First-principles data

* Li2CuRhO4 in P2/m, neutral Rh vacancy, 32-atom cell: r²SCAN mean radial shift ⟨Δr⟩ of the defect's first neighbours (negative if inward) 0.235 Å, maximum host-atom displacement 0.508 Å
* tetragonal CrPd$_6$In in No. 123, neutral In antisite on the Cr site (In$_\text{Cr}$), 32-atom supercell, elemental reference states: PET-OMat-S (machine-learned potential) defect formation energy -1.31 eV